Computed values

According to PBEsol, Ba3AlO4F (I4/mcm) has a C13 of 62.64 GPa, a C33 of 158.0 GPa, a C44 of 50.41 GPa, a Voigt-Reuss-Hill Poisson ratio ν_VRH of 0.296, a polycrystalline longitudinal sound velocity of 4.914 km/s and a transverse sound velocity vt of the polycrystalline aggregate of 2.646 km/s.
At the r2SCAN level, ScInSSe (R3m) shows a C13 of 11.15 GPa, a C33 of 54.36 GPa, a C44 of 11.95 GPa, a Voigt-Reuss-Hill Poisson ratio ν_VRH of 0.244, a polycrystalline longitudinal sound velocity of 3.591 km/s and a transverse sound velocity vt of the polycrystalline aggregate of 2.089 km/s.
At the HSE03 level, Al4FeMn3 (P4/mmm) (remark: doubtful: it relaxed to a cell whose proportions differ from the given one's by over 8%) shows a C13 of 79.51 GPa, a C33 of 108.8 GPa, a C44 of 81.02 GPa, a maximum atom-resolved spin moment of 4.114 μ_B, a Voigt-Reuss-Hill Poisson ratio ν_VRH of 0.303 and a polycrystalline longitudinal sound velocity of 5.711 km/s.
At the PBEsol level, CaPdCu2 (R3m) shows a C13 of 25.61 GPa, a C33 of 86.49 GPa, a C44 of 15.63 GPa, a Voigt-Reuss-Hill Poisson ratio ν_VRH of 0.295, a polycrystalline longitudinal sound velocity of 4.002 km/s and a transverse sound velocity vt of the polycrystalline aggregate of 2.156 km/s.